cubic Al8SbAs7 (F-43m, cubic), titanium interstitial defect, an ordered alloy by DD-RSH-CAM -> closest titanium–aluminum distance, charge state +2 2.70 Å, closest titanium–aluminum distance, charge state +1 2.65 Å